Compound; Space group; Case; Theory; Remark; Result
trigonal GaIn₇N₈; P3m1; neutral In monovacancy (site 5 of 7), 48-atom host supercell; GGA-PBEsol; -; "mean outward shift of the defect site's first shell of neighbours 0.209 Å; largest shift of a host atom 0.271 Å"
CuNi; -; (112̄0) surface slab, film thickness ~7 Å, {110}-oriented with respect to the parent cubic axes, Pt in place of the outermost Cu; GGA-PBEsol; -; magnetic moment 0.33 μB per atom
Ga5P3AsSb; Cm; neutral P vacancy (site 3 of 3), 30-atom cell, from the pure elements; PET-OMat-S+D3(BJ) (machine-learned potential); -; formation energy 3.08 eV
monoclinic Cl₈HfZr; P2; -; MACE-MPA-0+D3(BJ) (machine-learned potential); -; "shear modulus (Hill average) 7.35 GPa; Young's modulus (Hill average) 18.67 GPa; highest zone-centre vibration of the computed cell 388.2 cm⁻¹; energy of mixing from HfCl4 and ZrCl4 in the P-1 structure -1.254 meV/atom; Poisson's ratio (Hill average) 0.271"
HSi₃; -; nanosheet, Cl substitution at the outermost H sites; TPSS; -; ionization energy 5.56 eV
tetragonal NbO₁₂Sc₂Sr₄Ta; I4/mmm; -; MACE-MPA-0 (machine-learned potential); doubtful: the cell and its end members may not have kept one structure; energy of mixing from Sr2ScTaO6 and Sr2ScNbO6 in the P4/mmm structure -0.272 meV/atom
trigonal AlInN₂ (112̄0); P3m1; 8.3 Å thick; GGA-PBE; -; "mean distance to the nearest neighbour 1.931 Å; distance between the film's outermost nuclei 7.052 Å; shortest distance between two atoms 1.818 Å"
trigonal Ca₂HN; P3̄m1; O replacing N, 1 of 9 replaced; SevenNet-l3i5 (machine-learned potential); -; substitution energy -3.85 eV